DFT results

Task: estimate the r2SCAN result for W2Nb4Ta3 [C2/m, No. 12].
Answer: second-order elastic constant C44 43.8 GPa, second-order elastic constant C55 72.6 GPa, second-order elastic constant C66 35.7 GPa, second-order elastic constant C15 0.3 GPa, second-order elastic constant C25 1.3 GPa and second-order elastic constant C35 -0.8 GPa

Task: estimate the r²SCAN+rVV10 result for Sn2Ca5Te2 [Cmce, No. 64].
Answer: second-order elastic constant C44 30.2 GPa, second-order elastic constant C55 28.9 GPa and second-order elastic constant C66 21.1 GPa

Q: What does r2SCAN give for TiTa2Te4 [C2/m]?
A: The second-order elastic constant C44 is 54.6 GPa, the second-order elastic constant C55 is 36.6 GPa, the second-order elastic constant C66 is 37.7 GPa, the second-order elastic constant C15 is -10.5 GPa, the second-order elastic constant C25 is 12.7 GPa and the second-order elastic constant C35 is 4.0 GPa.

Q: What does r²SCAN+rVV10 give for C15H14CoN2O4 [P-1, No. 2]?
A: The second-order elastic constant C24 is -4.5 GPa, the second-order elastic constant C25 is -3.4 GPa, the second-order elastic constant C26 is 1.2 GPa, the second-order elastic constant C34 is -10.6 GPa, the second-order elastic constant C35 is 37.4 GPa and the second-order elastic constant C36 is -7.7 GPa.

Task: estimate the r²SCAN+rVV10 result for InGaSe3 [Cc].
Answer: second-order elastic constant C11 62.1 GPa, second-order elastic constant C12 20.7 GPa, second-order elastic constant C13 21.1 GPa, second-order elastic constant C22 57.5 GPa, second-order elastic constant C23 11.3 GPa and second-order elastic constant C33 81.9 GPa

Task: estimate the r2SCAN result for Ti3Nb2Mo2 [C2/m].
Answer: second-order elastic constant C46 -24.8 GPa

Q: What does r2SCAN give for Nb4CaO6 [P4/mmm, No. 123]?
A: The second-order elastic constant C11 is 470 GPa, the second-order elastic constant C12 is 103 GPa, the second-order elastic constant C13 is 98.6 GPa, the second-order elastic constant C33 is 311 GPa, the second-order elastic constant C44 is 58.3 GPa and the second-order elastic constant C66 is 112 GPa.

Task: estimate the r²SCAN+rVV10 result for C6H5IN2O2 [P-1, No. 2].
Answer: second-order elastic constant C44 20.2 GPa, second-order elastic constant C55 11.2 GPa, second-order elastic constant C66 7.7 GPa, second-order elastic constant C14 -2.7 GPa, second-order elastic constant C15 -0.6 GPa and second-order elastic constant C16 -3.5 GPa

Task: estimate the r2SCAN result for Ba2Pt2Au [Immm].
Answer: second-order elastic constant C44 18.6 GPa, second-order elastic constant C55 13.8 GPa and second-order elastic constant C66 32.6 GPa

Task: estimate the r2SCAN result for BeZn3O4 [Pmn21, No. 31].
Answer: second-order elastic constant C11 243 GPa, second-order elastic constant C12 129 GPa, second-order elastic constant C13 114 GPa, second-order elastic constant C22 249 GPa, second-order elastic constant C23 115 GPa and second-order elastic constant C33 283 GPa

Task: estimate the r2SCAN result for IrRh3La2Ge4 [P-4m2, No. 115].
Answer: second-order elastic constant C11 213 GPa, second-order elastic constant C12 106 GPa, second-order elastic constant C13 116 GPa, second-order elastic constant C33 207 GPa, second-order elastic constant C44 60.5 GPa and second-order elastic constant C66 43.1 GPa

Q: What does r2SCAN give for tellurium dioxide [Ima2, No. 46]?
A: The second-order elastic constant C44 is 28.6 GPa, the second-order elastic constant C55 is 9.2 GPa and the second-order elastic constant C66 is 15.8 GPa.

Task: estimate the r2SCAN result for Sc4SeS5 [C2/m, No. 12].
Answer: second-order elastic constant C44 37.1 GPa, second-order elastic constant C55 23.7 GPa, second-order elastic constant C66 37.3 GPa, second-order elastic constant C15 -5.6 GPa, second-order elastic constant C25 -6.0 GPa and second-order elastic constant C35 -12.2 GPa

Task: estimate the r2SCAN result for Al2IrSr [Cmcm, No. 63].
Answer: second-order elastic constant C11 167 GPa, second-order elastic constant C12 17.8 GPa, second-order elastic constant C13 59.2 GPa, second-order elastic constant C22 94.8 GPa, second-order elastic constant C23 35.5 GPa and second-order elastic constant C33 133 GPa

Q: What does r²SCAN+rVV10 give for MgBiCsBr6 [P312, No. 149]?
A: The second-order elastic constant C11 is 27.0 GPa, the second-order elastic constant C12 is 14.8 GPa, the second-order elastic constant C13 is 11.8 GPa, the second-order elastic constant C33 is 13.6 GPa, the second-order elastic constant C44 is 6.6 GPa and the second-order elastic constant C15 is 3.5 GPa.

Q: What does r²SCAN+rVV10 give for C6H4N10S2Zn [C2/c, No. 15]?
A: The second-order elastic constant C44 is 3.8 GPa, the second-order elastic constant C55 is 2.5 GPa, the second-order elastic constant C66 is 11.2 GPa, the second-order elastic constant C15 is 3.3 GPa, the second-order elastic constant C25 is 1.4 GPa and the second-order elastic constant C35 is -4.1 GPa.

Q: What does r²SCAN+rVV10 give for CaB2Se6 [Cmce, No. 64]?
A: The second-order elastic constant C44 is 8.4 GPa, the second-order elastic constant C55 is 8.5 GPa and the second-order elastic constant C66 is 30.2 GPa.

Q: What does r2SCAN give for SrSn(PO4)2 [C2/c]?
A: The second-order elastic constant C44 is 57.9 GPa, the second-order elastic constant C55 is 38.9 GPa, the second-order elastic constant C66 is 49.3 GPa, the second-order elastic constant C15 is 15.1 GPa, the second-order elastic constant C25 is 7.2 GPa and the second-order elastic constant C35 is 6.4 GPa.

Task: estimate the r2SCAN result for lanthanum indate [Imma, No. 74].
Answer: second-order elastic constant C44 56.3 GPa, second-order elastic constant C55 44.9 GPa and second-order elastic constant C66 46.6 GPa

Q: What does r2SCAN give for W2B3 [Imm2]?
A: The second-order elastic constant C11 is 712 GPa, the second-order elastic constant C12 is 195 GPa, the second-order elastic constant C13 is 182 GPa, the second-order elastic constant C22 is 598 GPa, the second-order elastic constant C23 is 195 GPa and the second-order elastic constant C33 is 631 GPa.

Q: What does r2SCAN give for AlPdRhHf [F-43m, No. 216]?
A: The second-order elastic constant C11 is 209 GPa, the second-order elastic constant C12 is 175 GPa and the second-order elastic constant C44 is 62.6 GPa.

Task: estimate the r2SCAN result for ZrTi4Ni2 [Cmmm].
Answer: second-order elastic constant C44 37.6 GPa, second-order elastic constant C55 67.1 GPa and second-order elastic constant C66 42.9 GPa

Task: estimate the r²SCAN+rVV10 result for SnBaSeS [P63mc, No. 186] (remark: elastically unstable).
Answer: second-order elastic constant C11 43.7 GPa, second-order elastic constant C12 46.7 GPa, second-order elastic constant C13 19.0 GPa, second-order elastic constant C33 56.5 GPa and second-order elastic constant C44 8.5 GPa

Task: estimate the r²SCAN+rVV10 result for α-potassium tetrabromozincate.
Answer: second-order elastic constant C46 -0.7 GPa